Relaxed structures from a DFT study of the reaction O-H* + Al(OMe)3 → O-Al(OMe)2* + MeOH (first ligand exchange) on hydroxylated α-Al2O3(0001), with 15.3 bridging OH per nm²

They can include metastable forms, forms that only their symmetry keeps from distorting, and reference structures, such as a clean host or a free molecule. Many lattices were held, and may come from another functional. Learned potentials proposed many of the starting structures, and made any amorphous part.

A slab (50 Al, 2 C, 26 H and 86 O atoms), relaxed in r2SCAN+rVV10 with the first 35 atoms held:
164
Lattice="12.5758 0 0 -6.2879 10.891 0 0 0 22.5" pbc="T T F"
Al 0.001 0 6
Al 8.085 1.556 6
Al 3.594 3.112 6
Al -0.897 4.668 6
Al 7.187 6.224 6
Al 2.696 7.78 6
Al -1.796 9.335 6
O 11.002 0.59 6.137
O 1.299 1.069 6.137
O 3.871 1.453 6.137
O 6.511 2.146 6.137
O 9.383 2.625 6.137
O -0.621 3.009 6.137
O 2.019 3.702 6.137
O 4.892 4.181 6.137
O 7.464 4.565 6.137
O -2.472 5.258 6.137
O 0.401 5.737 6.137
O 2.972 6.121 6.137
O 5.612 6.814 6.137
O -4.091 7.293 6.137
O -1.519 7.677 6.137
O 1.121 8.369 6.137
O 3.994 8.848 6.137
O 6.565 9.233 6.137
O -3.37 9.925 6.137
O -0.498 10.404 6.137
O 2.074 10.789 6.137
Al 5.391 1.038 7.002
Al 0.899 2.594 7.002
Al 8.984 4.149 7.002
Al 4.492 5.705 7.002
Al 0.001 7.261 7.002
Al -4.491 8.817 7.002
Al 3.594 10.373 7.002
Al 2.696 0.52 7.278
Al 10.78 2.076 7.281
Al 6.287 3.63 7.278
Al 1.796 5.185 7.279
Al -2.692 6.742 7.279
Al 5.39 8.3 7.277
Al 0.898 9.854 7.279
O 4.277 0.064 8.278
O 6.789 0.557 8.274
O 9.599 0.932 8.279
O -0.217 1.623 8.279
O 2.295 2.114 8.273
O 5.105 2.486 8.273
O 7.866 3.181 8.284
O 10.379 3.672 8.278
O 0.613 4.043 8.275
O 3.377 4.737 8.276
O 5.89 5.232 8.275
O 8.697 5.599 8.28
O -1.114 6.289 8.279
O 1.398 6.78 8.274
O 4.21 7.158 8.278
O 6.969 7.847 8.28
O -3.093 8.338 8.276
O -0.282 8.71 8.274
O 2.486 9.402 8.281
O 4.992 9.894 8.281
O -4.772 10.267 8.275
Al 0.005 0.005 9.147
Al 7.186 6.224 9.141
Al 2.693 7.775 9.139
Al 8.085 1.552 9.151
Al 3.591 3.109 9.151
Al -0.896 4.666 9.155
Al -1.789 9.332 9.151
Al 5.381 1.033 9.605
Al 0.896 2.6 9.611
Al 8.978 4.152 9.61
Al 4.479 5.703 9.603
Al -0.001 7.254 9.611
Al -4.482 8.823 9.6
Al 3.591 10.374 9.611
O 4.712 4.074 10.436
O 1.309 8.269 10.443
O 8.363 0.122 10.463
O 11.185 0.476 10.471
O 1.11 0.965 10.462
O 3.87 1.677 10.458
O 6.692 2.027 10.456
O 9.19 2.521 10.464
O -0.627 3.232 10.463
O 2.202 3.59 10.455
O 7.443 4.798 10.472
O -2.293 5.147 10.465
O 0.215 5.626 10.466
O 2.974 6.355 10.461
O 5.783 6.707 10.476
O 8.298 7.187 10.455
O -1.52 7.901 10.457
O 3.818 8.737 10.485
O 6.573 9.465 10.451
O -3.183 9.814 10.464
O -0.683 10.297 10.46
Al 5.422 8.316 11.347
Al 2.7 0.52 11.389
Al 10.776 2.079 11.391
Al 6.265 3.609 11.352
Al 1.807 5.174 11.432
Al -2.685 6.742 11.387
Al 0.902 9.856 11.385
Al 12.555 0.033 11.717
Al 8.056 1.591 11.724
Al 3.561 3.139 11.721
Al -0.917 4.688 11.725
Al 7.179 6.261 11.7
Al 2.646 7.778 11.688
Al -1.813 9.358 11.721
O 6.939 0.446 12.596
O 9.594 1.106 12.569
O -0.434 1.54 12.629
O 2.444 1.986 12.598
O 5.113 2.704 12.572
O 7.636 3.14 12.593
O 10.518 3.559 12.599
H 8.399 3.746 12.618
O 0.605 4.209 12.588
O 3.183 4.652 12.569
O 5.982 5.202 12.648
O 8.692 5.768 12.563
O -1.327 6.212 12.621
O 1.538 6.674 12.587
H -0.557 6.81 12.644
O 6.773 7.779 12.601
O -2.944 8.223 12.599
H 7.529 8.395 12.633
O -0.268 8.884 12.553
O 2.293 9.301 12.618
O 5.154 9.753 12.613
H 3.019 9.95 12.629
O -4.775 10.431 12.565
O -2.219 10.876 12.623
H 4.817 0.608 12.661
H 0.313 2.165 12.667
O 4.232 7.302 12.676
H 2.832 1.736 13.442
H -1.68 3.295 13.443
H 6.403 4.808 13.437
H -2.562 7.939 13.435
H 4.19 7.939 13.405
H 5.623 9.479 13.409
H 7.284 0.192 13.456
H 9.771 1.352 13.477
H 5.235 3.054 13.472
H 0.802 4.499 13.481
H 8.853 6.005 13.477
H 1.889 6.532 13.499
H -0.082 9.085 13.471
H -4.6 10.706 13.466
Al 4.246 5.547 13.598
O 3.064 6.28 14.747
O 5.141 4.539 14.783
H 3.46 8.265 15.271
C 3.35 7.25 15.708
C 4.737 4.157 16.074
H 4.751 3.062 16.171
H 3.724 4.507 16.305
H 4.276 7.031 16.264
H 2.537 7.323 16.442
H 5.421 4.561 16.833

A slab (50 Al, 2 C, 26 H and 86 O atoms), relaxed in r2SCAN+rVV10 with the first 35 atoms held:
164
Lattice="12.5758 0 0 -6.2879 10.891 0 0 0 22.5" pbc="T T F"
Al 0.001 0 6
Al 8.085 1.556 6
Al 3.594 3.112 6
Al -0.897 4.668 6
Al 7.187 6.224 6
Al 2.696 7.78 6
Al -1.796 9.335 6
O 11.002 0.59 6.137
O 1.299 1.069 6.137
O 3.871 1.453 6.137
O 6.511 2.146 6.137
O 9.383 2.625 6.137
O -0.621 3.009 6.137
O 2.019 3.702 6.137
O 4.892 4.181 6.137
O 7.464 4.565 6.137
O -2.472 5.258 6.137
O 0.401 5.737 6.137
O 2.972 6.121 6.137
O 5.612 6.814 6.137
O -4.091 7.293 6.137
O -1.519 7.677 6.137
O 1.121 8.369 6.137
O 3.994 8.848 6.137
O 6.565 9.233 6.137
O -3.37 9.925 6.137
O -0.498 10.404 6.137
O 2.074 10.789 6.137
Al 5.391 1.038 7.002
Al 0.899 2.594 7.002
Al 8.984 4.149 7.002
Al 4.492 5.705 7.002
Al 0.001 7.261 7.002
Al -4.491 8.817 7.002
Al 3.594 10.373 7.002
Al 2.696 0.52 7.278
Al 10.78 2.076 7.281
Al 6.287 3.63 7.278
Al 1.796 5.185 7.279
Al -2.692 6.742 7.279
Al 5.39 8.3 7.277
Al 0.898 9.854 7.279
O 4.277 0.064 8.278
O 6.789 0.557 8.275
O 9.599 0.932 8.279
O -0.217 1.623 8.279
O 2.296 2.113 8.273
O 5.105 2.486 8.273
O 7.866 3.181 8.284
O 10.378 3.671 8.278
O 0.613 4.043 8.275
O 3.377 4.737 8.276
O 5.89 5.232 8.275
O 8.697 5.599 8.28
O -1.114 6.289 8.279
O 1.398 6.78 8.274
O 4.21 7.158 8.278
O 6.969 7.847 8.28
O -3.093 8.338 8.276
O -0.282 8.709 8.273
O 2.486 9.402 8.281
O 4.992 9.894 8.281
O -4.772 10.267 8.275
Al 0.005 0.005 9.147
Al 7.186 6.224 9.141
Al 2.693 7.775 9.139
Al 8.085 1.552 9.151
Al 3.591 3.109 9.151
Al -0.896 4.666 9.156
Al -1.789 9.331 9.151
Al 5.381 1.033 9.605
Al 0.897 2.6 9.611
Al 8.978 4.151 9.611
Al 4.479 5.703 9.603
Al -0.001 7.254 9.611
Al -4.481 8.823 9.6
Al 3.591 10.374 9.611
O 4.712 4.074 10.436
O 1.309 8.269 10.442
O 8.362 0.122 10.463
O 11.185 0.476 10.471
O 1.11 0.965 10.462
O 3.87 1.678 10.458
O 6.692 2.026 10.457
O 9.19 2.52 10.465
O -0.627 3.232 10.463
O 2.202 3.59 10.455
O 7.443 4.798 10.473
O -2.293 5.146 10.465
O 0.215 5.626 10.466
O 2.974 6.355 10.46
O 5.784 6.707 10.476
O 8.298 7.187 10.455
O -1.52 7.901 10.457
O 3.818 8.738 10.484
O 6.573 9.465 10.45
O -3.183 9.814 10.465
O -0.683 10.296 10.46
Al 5.422 8.316 11.345
Al 2.7 0.52 11.389
Al 10.776 2.078 11.392
Al 6.265 3.608 11.352
Al 1.807 5.174 11.432
Al -2.685 6.742 11.387
Al 0.902 9.855 11.385
Al 12.555 0.033 11.717
Al 8.056 1.591 11.725
Al 3.561 3.139 11.721
Al -0.917 4.688 11.725
Al 7.179 6.261 11.701
Al 2.646 7.778 11.688
Al -1.813 9.358 11.721
O 6.939 0.445 12.596
O 9.594 1.103 12.567
O -0.434 1.54 12.629
O 2.444 1.986 12.599
O 5.113 2.706 12.573
O 7.636 3.139 12.593
O 10.517 3.558 12.598
H 8.4 3.744 12.618
O 0.604 4.209 12.588
O 3.182 4.653 12.569
O 8.692 5.769 12.563
O -1.327 6.211 12.622
O 1.539 6.674 12.587
H -0.557 6.809 12.644
O 6.773 7.78 12.601
O -2.943 8.223 12.599
H 7.53 8.395 12.632
O -0.268 8.883 12.553
O 2.293 9.301 12.617
O 5.154 9.753 12.614
H 3.019 9.95 12.627
O -4.775 10.431 12.565
O -2.219 10.876 12.623
H 4.817 0.608 12.662
H 0.313 2.166 12.669
O 5.982 5.204 12.652
O 4.233 7.302 12.672
H 2.834 1.736 13.441
H -1.686 3.295 13.444
H 6.405 4.805 13.437
H -2.562 7.94 13.436
H 4.196 7.938 13.402
H 5.626 9.476 13.407
H 7.285 0.189 13.455
H 9.779 1.329 13.48
H 5.231 3.06 13.472
H 0.801 4.499 13.481
H 8.853 6.006 13.477
H 1.892 6.534 13.498
H -0.081 9.083 13.471
H -4.6 10.707 13.466
Al 4.246 5.546 13.597
O 3.07 6.291 14.747
O 5.129 4.523 14.779
H 3.508 8.274 15.25
C 3.358 7.27 15.699
H 4.728 3.026 16.142
C 4.706 4.123 16.057
H 3.685 4.462 16.274
H 4.261 7.033 16.284
H 2.526 7.377 16.409
H 5.371 4.524 16.834

A slab (50 Al, 2 C, 26 H and 86 O atoms), relaxed in r2SCAN+rVV10 with the first 35 atoms held:
164
Lattice="12.5758 0 0 -6.2879 10.891 0 0 0 22.5" pbc="T T F"
Al 0.001 0 6
Al 8.085 1.556 6
Al 3.594 3.112 6
Al -0.897 4.668 6
Al 7.187 6.224 6
Al 2.696 7.78 6
Al -1.796 9.335 6
O 11.002 0.59 6.137
O 1.299 1.069 6.137
O 3.871 1.453 6.137
O 6.511 2.146 6.137
O 9.383 2.625 6.137
O -0.621 3.009 6.137
O 2.019 3.702 6.137
O 4.892 4.181 6.137
O 7.464 4.565 6.137
O -2.472 5.258 6.137
O 0.401 5.737 6.137
O 2.972 6.121 6.137
O 5.612 6.814 6.137
O -4.091 7.293 6.137
O -1.519 7.677 6.137
O 1.121 8.369 6.137
O 3.994 8.848 6.137
O 6.565 9.233 6.137
O -3.37 9.925 6.137
O -0.498 10.404 6.137
O 2.074 10.789 6.137
Al 5.391 1.038 7.002
Al 0.899 2.594 7.002
Al 8.984 4.149 7.002
Al 4.492 5.705 7.002
Al 0.001 7.261 7.002
Al -4.491 8.817 7.002
Al 3.594 10.373 7.002
Al 2.694 0.519 7.281
Al 10.78 2.073 7.279
Al 6.29 3.63 7.278
Al 1.798 5.188 7.278
Al -2.696 6.743 7.276
Al 5.39 8.299 7.28
Al 0.9 9.854 7.278
O 4.276 0.069 8.281
O 6.787 0.557 8.275
O 9.6 0.93 8.275
O -0.212 1.622 8.277
O 2.297 2.122 8.288
O 5.11 2.489 8.283
O 7.869 3.175 8.279
O 10.377 3.669 8.27
O 0.621 4.046 8.284
O 3.381 4.729 8.282
O 5.889 5.222 8.279
O 8.698 5.598 8.275
O -1.12 6.291 8.269
O 1.398 6.784 8.274
O 4.208 7.152 8.276
O 6.971 7.847 8.276
O -3.095 8.34 8.274
O -0.285 8.713 8.277
O 2.478 9.4 8.277
O 4.992 9.893 8.275
O -4.773 10.27 8.278
Al 8.09 1.549 9.149
Al -0.909 4.666 9.139
Al 7.188 6.224 9.147
Al 0.001 0 9.152
Al 3.603 3.111 9.153
Al 2.697 7.781 9.158
Al -1.801 9.335 9.151
Al 5.392 1.031 9.608
Al 0.898 2.597 9.613
Al 8.977 4.144 9.606
Al 4.496 5.707 9.606
Al -0.012 7.278 9.593
Al -4.495 8.818 9.609
Al 3.595 10.365 9.61
O -0.631 3.231 10.442
O 0.182 5.643 10.43
O 2.969 6.32 10.449
O 8.362 0.114 10.458
O 11.192 0.477 10.46
O 1.119 0.972 10.469
O 3.866 1.679 10.461
O 6.702 2.025 10.458
O 9.196 2.514 10.46
O 2.223 3.615 10.502
O 4.702 4.079 10.492
O 7.46 4.785 10.461
O -2.294 5.139 10.459
O 5.805 6.701 10.454
O 8.302 7.184 10.456
O -1.527 7.901 10.453
O 1.307 8.238 10.467
O 3.802 8.732 10.456
O 6.566 9.462 10.459
O -3.184 9.812 10.464
O -0.681 10.293 10.464
Al 1.723 5.231 11.302
Al 2.7 0.51 11.389
Al 10.782 2.068 11.382
Al 6.31 3.614 11.374
Al -2.691 6.734 11.382
Al 5.39 8.304 11.391
Al 0.911 9.837 11.384
Al 12.559 0.023 11.725
Al 8.069 1.563 11.719
Al 3.586 3.109 11.73
Al -0.924 4.673 11.711
Al 7.165 6.252 11.71
Al 2.674 7.762 11.748
Al -1.811 9.344 11.719
O 5.144 2.623 12.538
O 0.644 4.203 12.5
O 4.254 7.346 12.529
O 6.946 0.428 12.607
H 4.84 0.583 12.635
O 9.61 1.096 12.558
O -0.419 1.55 12.618
O 2.466 2.004 12.628
H 0.324 2.18 12.631
O 7.664 3.093 12.618
O -2.044 3.549 12.601
H 8.421 3.705 12.646
O 6.022 5.111 12.596
O 8.698 5.761 12.559
O -1.319 6.196 12.607
O 6.775 7.769 12.613
O -2.937 8.213 12.604
H 7.533 8.379 12.641
O -0.266 8.853 12.554
O 2.267 9.301 12.621
O 5.138 9.792 12.595
O -4.759 10.442 12.563
O -2.211 10.869 12.621
H 4.304 5.057 12.697
O 1.691 6.552 12.658
H -0.565 6.81 12.658
H 3.041 9.891 12.652
O 3.41 4.627 12.829
H 7.35 0.13 13.427
H 2.862 1.698 13.449
H -1.663 3.282 13.443
H -2.549 7.929 13.436
H 5.465 9.478 13.443
H 9.79 1.33 13.469
H 5.357 2.788 13.457
H 0.723 4.381 13.465
H 6.379 4.859 13.453
H 8.867 6.017 13.467
H 4.398 7.404 13.486
H -0.082 9.079 13.467
H -4.599 10.673 13.478
Al 2.523 5.751 13.969
O 1.389 4.847 14.938
O 3.674 6.562 14.978
H 1.47 2.822 15.355
C 1.743 3.792 15.798
H 2.822 3.769 16.016
C 3.566 6.853 16.349
H 3.537 7.938 16.512
H 1.214 3.886 16.754
H 2.658 6.421 16.794
H 4.432 6.455 16.893

A slab (50 Al, 2 C, 26 H and 86 O atoms), relaxed in r2SCAN+rVV10 with the first 35 atoms held:
164
Lattice="12.5758 0 0 -6.2879 10.891 0 0 0 22.5" pbc="T T F"
Al 0.001 0 6
Al 8.085 1.556 6
Al 3.594 3.112 6
Al -0.897 4.668 6
Al 7.187 6.224 6
Al 2.696 7.78 6
Al -1.796 9.335 6
O 11.002 0.59 6.137
O 1.299 1.069 6.137
O 3.871 1.453 6.137
O 6.511 2.146 6.137
O 9.383 2.625 6.137
O -0.621 3.009 6.137
O 2.019 3.702 6.137
O 4.892 4.181 6.137
O 7.464 4.565 6.137
O -2.472 5.258 6.137
O 0.401 5.737 6.137
O 2.972 6.121 6.137
O 5.612 6.814 6.137
O -4.091 7.293 6.137
O -1.519 7.677 6.137
O 1.121 8.369 6.137
O 3.994 8.848 6.137
O 6.565 9.233 6.137
O -3.37 9.925 6.137
O -0.498 10.404 6.137
O 2.074 10.788 6.137
Al 5.39 1.038 7.002
Al 0.899 2.594 7.002
Al 8.984 4.149 7.002
Al 4.492 5.705 7.002
Al 0.001 7.261 7.002
Al -4.49 8.817 7.002
Al 3.594 10.373 7.002
Al 2.695 0.52 7.279
Al 10.781 2.076 7.281
Al 6.288 3.63 7.278
Al 1.796 5.186 7.279
Al -2.693 6.742 7.28
Al 5.39 8.3 7.278
Al 0.898 9.854 7.277
O 4.277 0.063 8.277
O 6.789 0.556 8.272
O 9.6 0.933 8.277
O -0.216 1.624 8.279
O 2.296 2.115 8.273
O 5.106 2.487 8.273
O 7.866 3.182 8.286
O 10.379 3.672 8.278
O 0.614 4.044 8.277
O 3.377 4.736 8.275
O 5.891 5.232 8.276
O 8.696 5.598 8.284
O -1.114 6.288 8.281
O 1.397 6.781 8.273
O 4.211 7.157 8.278
O 6.968 7.847 8.282
O -3.094 8.337 8.277
O -0.282 8.709 8.274
O 2.483 9.402 8.278
O 4.992 9.896 8.278
O -4.773 10.267 8.276
Al 0.004 0.005 9.15
Al 8.087 1.549 9.148
Al 7.183 6.226 9.147
Al 2.692 7.777 9.139
Al 3.592 3.109 9.15
Al -0.894 4.666 9.155
Al -1.79 9.329 9.151
Al 5.379 1.027 9.601
Al 0.899 2.6 9.612
Al 8.979 4.153 9.611
Al 4.479 5.708 9.603
Al 0.001 7.255 9.611
Al -4.486 8.825 9.604
Al 3.594 10.374 9.609
O 6.698 2.017 10.445
O 4.714 4.083 10.437
O 1.309 8.265 10.448
O 8.366 0.123 10.461
O 11.186 0.48 10.468
O 1.111 0.966 10.463
O 3.869 1.678 10.452
O 9.192 2.523 10.464
O -0.624 3.235 10.463
O 2.207 3.592 10.459
O 7.439 4.797 10.485
O -2.291 5.148 10.466
O 0.219 5.63 10.473
O 2.965 6.351 10.454
O 5.787 6.699 10.486
O 8.299 7.187 10.458
O -1.519 7.901 10.458
O 3.816 8.738 10.468
O 6.568 9.463 10.453
O -3.182 9.815 10.465
O -0.68 10.295 10.459
Al 6.269 3.584 11.323
Al 2.701 0.522 11.389
Al 10.78 2.079 11.39
Al 1.816 5.176 11.433
Al -2.684 6.745 11.387
Al 5.407 8.314 11.365
Al 0.908 9.854 11.386
Al 12.554 0.028 11.721
Al 8.061 1.586 11.722
Al 3.564 3.143 11.723
Al -0.915 4.692 11.723
Al 7.182 6.271 11.713
Al 2.662 7.783 11.686
Al -1.81 9.362 11.721
O 5.127 2.707 12.541
O 6.942 0.447 12.594
O 9.598 1.114 12.568
O -0.43 1.542 12.628
O 2.449 1.99 12.6
O 7.64 3.146 12.584
O -2.055 3.563 12.597
H 8.413 3.739 12.592
O 0.609 4.211 12.583
O 3.187 4.662 12.584
O 8.699 5.773 12.566
O -1.324 6.213 12.624
O 1.553 6.681 12.608
H -0.565 6.823 12.645
O 4.236 7.284 12.602
O 6.775 7.792 12.604
O -2.939 8.226 12.599
H 7.521 8.418 12.633
O -0.267 8.883 12.556
O 2.293 9.303 12.609
O 5.137 9.764 12.6
H 3.033 9.934 12.634
O -4.772 10.434 12.564
O -2.215 10.881 12.621
H 4.819 0.616 12.656
H 0.321 2.162 12.662
O 6.024 5.225 12.751
H 2.837 1.739 13.444
H 5.218 3.083 13.448
H -1.682 3.293 13.441
H 6.519 4.725 13.424
H -2.56 7.948 13.437
H 5.539 9.48 13.427
H 7.288 0.194 13.454
H 9.776 1.346 13.48
H 0.793 4.483 13.484
H 8.866 6.017 13.477
H 1.899 6.553 13.506
H 4.161 7.75 13.455
H -0.083 9.1 13.471
H -4.601 10.701 13.469
Al 4.331 5.486 13.601
O 4.956 4.198 14.721
O 3.557 6.556 14.804
H 4.13 2.398 15.32
C 4.134 3.469 15.591
H 3.088 3.813 15.576
C 3.59 6.527 16.206
H 4.489 3.535 16.628
H 2.692 6.048 16.621
H 4.462 5.98 16.587
H 3.631 7.55 16.603

A slab (50 Al, 2 C, 26 H and 86 O atoms), relaxed in r2SCAN+rVV10 with the first 35 atoms held:
164
Lattice="12.5758 0 0 -6.2879 10.891 0 0 0 22.5" pbc="T T F"
Al 0.001 0 6
Al 8.085 1.556 6
Al 3.594 3.112 6
Al -0.897 4.668 6
Al 7.187 6.224 6
Al 2.696 7.78 6
Al -1.796 9.335 6
O 11.002 0.59 6.137
O 1.299 1.069 6.137
O 3.871 1.453 6.137
O 6.511 2.146 6.137
O 9.383 2.625 6.137
O -0.621 3.009 6.137
O 2.019 3.702 6.137
O 4.892 4.181 6.137
O 7.464 4.565 6.137
O -2.472 5.258 6.137
O 0.401 5.737 6.137
O 2.972 6.121 6.137
O 5.612 6.814 6.137
O -4.091 7.293 6.137
O -1.519 7.677 6.137
O 1.121 8.369 6.137
O 3.994 8.848 6.137
O 6.565 9.233 6.137
O -3.37 9.925 6.137
O -0.498 10.404 6.137
O 2.074 10.789 6.137
Al 5.391 1.038 7.002
Al 0.899 2.594 7.002
Al 8.984 4.149 7.002
Al 4.492 5.705 7.002
Al 0.001 7.261 7.002
Al -4.491 8.817 7.002
Al 3.594 10.373 7.002
Al 2.696 0.52 7.28
Al 10.78 2.076 7.282
Al 6.288 3.627 7.276
Al 1.795 5.185 7.278
Al -2.692 6.742 7.279
Al 5.391 8.301 7.277
Al 0.898 9.854 7.28
O 4.275 0.066 8.28
O 6.789 0.559 8.276
O 9.599 0.932 8.28
O -0.218 1.624 8.282
O 2.294 2.113 8.279
O 5.105 2.487 8.276
O 7.866 3.182 8.284
O 10.38 3.672 8.28
O 0.615 4.043 8.278
O 3.379 4.729 8.272
O 5.891 5.23 8.272
O 8.698 5.599 8.28
O -1.114 6.289 8.281
O 1.399 6.781 8.275
O 4.209 7.154 8.274
O 6.968 7.846 8.281
O -3.094 8.339 8.278
O -0.282 8.711 8.275
O 2.485 9.401 8.281
O 4.991 9.893 8.283
O -4.774 10.268 8.278
Al 7.19 6.224 9.144
Al 2.694 7.776 9.147
Al 0.004 0.007 9.155
Al 8.085 1.554 9.152
Al 3.59 3.102 9.16
Al -0.894 4.667 9.158
Al -1.79 9.334 9.153
Al 5.382 1.037 9.608
Al 0.897 2.599 9.617
Al 8.979 4.152 9.612
Al 4.483 5.687 9.561
Al -0.002 7.256 9.613
Al -4.484 8.825 9.603
Al 3.59 10.375 9.613
O 4.71 4.08 10.444
O 2.973 6.336 10.446
O 1.307 8.271 10.448
O 8.361 0.126 10.463
O 11.183 0.475 10.476
O 1.107 0.965 10.47
O 3.87 1.681 10.465
O 6.691 2.032 10.46
O 9.192 2.523 10.466
O -0.625 3.232 10.468
O 2.204 3.592 10.468
O 7.446 4.799 10.472
O -2.292 5.148 10.468
O 0.214 5.627 10.468
O 5.779 6.701 10.467
O 8.297 7.188 10.457
O -1.52 7.903 10.46
O 3.809 8.733 10.481
O 6.571 9.467 10.454
O -3.185 9.815 10.467
O -0.685 10.3 10.462
Al 2.695 0.521 11.395
Al 10.776 2.078 11.395
Al 6.268 3.616 11.368
Al 1.803 5.175 11.441
Al -2.684 6.744 11.389
Al 5.421 8.336 11.363
Al 0.898 9.867 11.389
Al 12.546 0.024 11.736
Al 8.057 1.593 11.724
Al 3.562 3.145 11.736
Al -0.918 4.689 11.727
Al 7.183 6.257 11.707
Al 2.628 7.81 11.713
Al -1.815 9.36 11.723
H 4.311 6.483 11.808
O 4.24 7.15 12.523
O 6.936 0.454 12.598
O 9.593 1.112 12.572
O -0.437 1.536 12.639
O 2.442 1.988 12.605
O 5.113 2.698 12.58
O 7.642 3.136 12.599
O -2.054 3.559 12.606
H 8.402 3.743 12.627
O 0.605 4.213 12.594
O 3.193 4.658 12.601
O 5.993 5.182 12.648
O 8.698 5.77 12.566
O -1.324 6.214 12.623
O 1.533 6.676 12.585
H -0.552 6.809 12.644
O 6.764 7.776 12.597
O -2.941 8.223 12.604
H 7.512 8.398 12.643
O -0.269 8.891 12.557
O 2.284 9.317 12.628
O 5.116 9.743 12.59
O -4.778 10.427 12.568
O -2.223 10.877 12.626
H 4.812 0.61 12.665
H 0.317 2.153 12.674
H 3.037 9.934 12.652
H 2.824 1.73 13.449
H -1.669 3.293 13.445
H -2.547 7.935 13.433
H 5.435 9.425 13.44
H 7.291 0.195 13.452
H 9.763 1.368 13.48
H 5.242 3.03 13.482
H 0.79 4.508 13.488
H 6.402 4.813 13.454
H 8.856 6.013 13.48
H 1.887 6.542 13.501
H -0.087 9.1 13.473
H -4.604 10.673 13.478
Al 4.199 5.569 13.697
O 5.151 4.603 14.841
O 3.004 6.333 14.772
H 3.549 8.336 14.958
C 3.249 7.464 15.564
H 2.34 7.747 16.11
C 4.844 4.349 16.191
H 4.037 7.278 16.31
H 5.057 3.299 16.431
H 3.789 4.55 16.414
H 5.456 4.972 16.858
